Crystal  Space group  Case  Functional  Remark  M_tot per cell [Bohr magnetons]  Maximum atom-resolved spin moment [Bohr magnetons]
Al3In4As2Sb5  No. 8  Pb_{In} defect (site 3 of 4), site fraction 1/12  r2SCAN+rVV10  doubtful  0.380  0.052
Al4Ga2N3P3  No. 156  neutral V_{Ga} defect (3-fold site), simulation box of 48 atoms  DFT-r2SCAN  doubtful: the moment doesn't fit the electron count, so bands are partly filled on this k-mesh  2  0.528